{"formula": "ZnO, doped with 10^20 cm⁻³ Li, grown at 1300 °C with anion share 1 and 10^−0.3 bar of hydrogen, annealed at 430 °C", "xc": "r²SCAN", "remark": "hydrogen from H2 or its compound with the anion, whichever gives it the lower chemical potential", "E_F (T = 300 K) [eV]": 0.0654, "acceptor level E_A [eV]": 0.234, "log₁₀ solid solubility (cm⁻³)": 21.21, "μ − μ_sat [eV]": -0.732}